Calculated properties

Q: What does detailed balance with unit sticking on r2SCAN+rVV10//rev-vdW-DF2 give for adsorbed MoO2F on Mo(321) (remark: the same calculation in rev-vdW-DF2 missed its lab check on binding energies)?
A: The log10 of the desorption rate constant in s⁻¹ at 200 °C is -51.5, the log10 of the desorption rate constant in s⁻¹ at 300 °C is -39.2 and the log10 of the desorption rate constant in s⁻¹ at 400 °C is -30.7.

Task: estimate the detailed balance with unit sticking on optB88-vdW//rev-vdW-DF2 result for adsorbed CH2CHCHO on Ru(0001) (remark: the same calculation in rev-vdW-DF2 missed its lab check on binding energies).
Answer: log10 of the desorption rate constant in s⁻¹ at 200 °C -5.9, log10 of the desorption rate constant in s⁻¹ at 300 °C -1.7 and log10 of the desorption rate constant in s⁻¹ at 400 °C 1.2